Calculated properties

Crystal	Symmetry	Case	Functional	Remark	ΔE_sub [eV]
D022 titanium trialuminide	-	substitutional Mn on the Al site (site 1 of 2), 1 in 27	PBEsol	-	1.28
yttrium palladium rhodium germanide Y2Pd3RhGe4	C222	substitutional In on the Pd site (4-fold site), 1 in 9	r2SCAN+rVV10	doubtful: it includes the strain energy of another functional's geometry	1.50
Sn2SiGe3	P1	substitutional P on the Ge site (site 3 of 6), 1 in 12	LDA	doubtful: it includes the strain energy of another functional's geometry	0.12
B2 IrAl	-	substitutional Zn on the Ir site, 1 in 16	r2SCAN	-	2.01
V10Si6C	P-31m	substitutional W on the vanadium site (site 3 of 3), 1 in 20	r2SCAN+SOC	-	0.66
Nb3Bi	Pm-3n	Ag substituting for Bi, 1 in 8	r2SCAN	-	1.69
ordered TaW0.75Mo0.25	Pmmm	substitutional Nb on the Ta site (next to 4 Mo and 4 W), 1 in 16	OFR2	doubtful: it includes the strain energy of another functional's geometry	0.11
MnPd6Bi intermetallic	P4/mmm	substitutional Ni on the Pd site (next to 2 Bi, 2 Mn and 8 Pd), 1 in 24	r2SCAN	-	0.64
enargite-type copper thiophosphate	-	substitutional Te on the S site (site 1 of 3), 1 in 16	HSE06	doubtful: it includes the strain energy of another functional's geometry	1.13
LaAg6Al2 intermetallic	P4/mmm	substitutional Ga on the Al site, 1 in 8	HSE06	-	-0.16
hafnium cobalt germanide Hf3Co4Ge4	C2/m	substitutional W on the Hf site (6-fold site), 1 in 9	r2SCAN	-	2.88
YAu2Ga2 intermetallic	Cmme	substitutional Zn on the Ga site (4-fold site), 1 in 12	PBEsol	-	0.22
ZrTaN3	Pnma	Ge substituting for Ta, 1 in 8	HSE06	-	5.60
stannite-type Cu2HgSnTe4	-	substitutional Be on the Cu site, 1 in 8	PBEsol	-	0.07
fergusonite lutetium niobate	-	substitutional Bi on the Nb site, 1 in 4	HSE06	-	7.80
In3P2As	P-4m2	substitutional Fe on the In site (site 2 of 3), 1 in 24	PBEsol	doubtful	1.62
palladium silver telluride Pd2AgTe4	Fd-3m	substitutional Bi on the Ag site, 1 in 8	HSE06	doubtful: it includes the strain energy of another functional's geometry	0.50
Y5Ga2Sn	Fmmm	Sb substituting for Sn, 1 in 4	HSE06	-	-0.53
Ti2TaCo3 intermetallic	P4/mmm	substitutional Hf on the Ti site, 1 in 8	MS-PBEl	doubtful: it includes the strain energy of another functional's geometry	-1.30
PtPd5GeSi2	Amm2	substitutional Cd on the Pd site (site 3 of 3), 1 in 20	r2SCAN+SOC	doubtful: it includes the strain energy of another functional's geometry	1.07
L12 Pd3Sn	Pm-3m	substitutional Cr on the Sn site, 1 in 8	PBEsol	-	2.27
AgHg2BS4	Pmn2_1	substitutional Tl on the Hg site, 1 in 8	r2SCAN	-	0.45
Cu2ZnSiSe4	Pmn21	Pb substituting for Zn, 1 in 4	MS-B86bl	doubtful: it includes the strain energy of another functional's geometry	0.98
yttrium nitride Y5N	R-3m	substitutional C on the N site, 1 in 4	HSE06	doubtful: it includes the strain energy of another functional's geometry	2.09
yttrium zirconium tantalum nitride Y3Zr3TaN8	R-3m	substitutional Nb on the Zr site, 1 in 12	HSE06	doubtful	1.42
C11b molybdenum digermanide	-	substitutional Ag on the Ge site, 1 in 18	HSE06	-	2.53
C15 NbCr2	-	substitutional Re on the Cr site, 1 in 16	r2SCAN	-	-0.60
Sc5Co2Ag	Fmmm	Pd substituting for Ag, 1 in 4	PBEsol	-	-1.19
Hg5ZnSeTe5	P1	Bi substituting for Te (site 4 of 5), 1 in 15	LDA	doubtful: it includes the strain energy of another functional's geometry	1.21
ilmenite-type LN	-	substitutional Ga on the Li site, 1 in 8	SevenNet-0+D3(BJ) (machine-learned potential)	-	1.81
ordered In0.25Ga0.25Al0.5N	P-42c	substitutional Mg on the In site, 1 in 4	r2SCAN	-	0.15
AgTl2I3	R-3	Te substituting for I (1-fold site), 1 in 18	MACE-MPA-0 (machine-learned potential)	-	1.45